crystal  space group  system  functional  remark  result  expt.
Sn2SbNbO6  Pmm2  -  DFT (PBEsol)  -  density ρ 6.123 g/cm^3; mean nearest-neighbor separation 2.029 Å; unit cell dimension a 3.985 Å; cell length b 5.628 Å; lattice parameter c 6.627 Å; average distance from the Sn site to its 6 nearest neighbors 2.438 Å  -
GeGa2Se2Te2  R-3m  -  rVV10  -  density ρ 5.761 g/cm^3; mean nearest-neighbor separation 2.737 Å; unit cell dimension a 3.941 Å; lattice parameter c 40.20 Å; average distance from the Ga site to its 3 nearest neighbors 2.743 Å  -
Pd2Co7Sn3  No. 156  -  DFT (PBEsol)  -  density ρ 10.15 g/cm^3; mean nearest-neighbor separation 2.497 Å; unit cell dimension a 4.210 Å; lattice parameter c 10.46 Å; average distance from the Pd site to its 14 nearest neighbors 2.842 Å  -
magnesium zirconate (MgZrO3)  No. 161  -  DFT (PBE)  -  density ρ 4.618 g/cm^3; mean nearest-neighbor separation 2.051 Å; unit cell dimension a 5.325 Å; lattice parameter c 14.37 Å; average distance from the Zr site to its 6 nearest neighbors 2.129 Å  -
europium digermanide (EuGe2)  No. 164  -  DFT (PBEsol)  -  density ρ 7.364 g/cm^3; mean nearest-neighbor separation 2.700 Å; unit cell dimension a 4.140 Å; lattice parameter c 4.514 Å; average distance from the Eu site to its 6 nearest neighbors 3.002 Å  density = 6.67 g/cm³ (hexagonal, EuGe2 type, pycnometry), a = 4.095, c = 4.998 Å (EuGe2 type, powder X-ray diffraction)
NaCr2O4  No. 74  -  DFT (PBEsol)  not the ground state  density ρ 4.222 g/cm^3; mean nearest-neighbor separation 1.976 Å; unit cell dimension a 6.019 Å; cell length b 6.020 Å; lattice parameter c 8.292 Å; average distance from the Cr site to its 6 nearest neighbors 1.956 Å  -
CuZnO2  No. 12  -  r2SCAN meta-GGA  -  density ρ 7.050 g/cm^3; mean nearest-neighbor separation 2.095 Å; unit cell dimension a 9.958 Å; cell length b 3.008 Å; lattice parameter c 5.150 Å; conventional-cell β 100.6 deg  -
TiNi  Pmma  at 9 GPa  DFT (PBEsol)  -  density ρ 7.161 g/cm^3; mean nearest-neighbor separation 2.500 Å; minimum Ni–neighbor distance d_min 2.500 Å  TiNi (phase not stated) at ambient pressure: density = 6.45 g/cm³ (55-Nitinol, near-equiatomic)
sodium lanthanum tungstate (NaLaW2O8)  No. 82  -  r2SCAN meta-GGA  -  density ρ 6.570 g/cm^3; mean nearest-neighbor separation 1.914 Å; unit cell dimension a 5.365 Å; lattice parameter c 11.55 Å; average distance from the La site to its 8 nearest neighbors 2.508 Å  -
tin diselenide (SnSe2)  No. 194  -  PBE+D3(BJ)  -  density ρ 6.267 g/cm^3; mean nearest-neighbor separation 2.814 Å; unit cell dimension a 3.836 Å; lattice parameter c 11.51 Å; minimum Sn–neighbor distance d_min 2.814 Å  SnSe2 (trigonal, P-3m1): density = 6.01 g/cm³
YSc2GaN4  No. 123  -  DFT (PBE)  -  density ρ 5.223 g/cm^3; mean nearest-neighbor separation 2.140 Å; unit cell dimension a 3.290 Å; lattice parameter c 8.946 Å; average distance from the Ga site to its 6 nearest neighbors 2.242 Å  -
La2Sc2InN5  C2/m  -  DFT-LDA  -  density ρ 6.619 g/cm^3; mean nearest-neighbor separation 2.292 Å; unit cell dimension a 11.07 Å; cell length b 3.368 Å; lattice parameter c 8.417 Å; conventional-cell β 117.9 deg  -
LaY3O6  No. 155  R3 site ordering, fraction of unlike pairs = 38%  DFT (PBEsol)  -  density ρ 5.587 g/cm^3; mean nearest-neighbor separation 2.239 Å; unit cell dimension a 5.861 Å; lattice parameter c 30.07 Å  -
MgNbC2  No. 123  -  DFT (PBEsol)  -  density ρ 5.276 g/cm^3; mean nearest-neighbor separation 2.215 Å; unit cell dimension a 3.168 Å; lattice parameter c 4.430 Å; average distance from the Mg site to its 6 nearest neighbors 2.232 Å  -
LiAg3Cl4  P-43m  -1% biaxial strain in the (001) plane  DFT (PBE)  -  density ρ 3.804 g/cm^3; mean nearest-neighbor separation 2.483 Å; minimum first-shell distance around Cl 2.404 Å; maximum first-shell bond length around chlorine 2.615 Å; strain along the (001) plane normal 1.658 %  -
NaLiTa2O6  No. 65  -  DFT (PBE)  -  density ρ 6.787 g/cm^3; mean nearest-neighbor separation 2.086 Å; unit cell dimension a 7.734 Å; cell length b 7.774 Å; lattice parameter c 3.970 Å; average distance from the Ta site to its 6 nearest neighbors 1.991 Å  -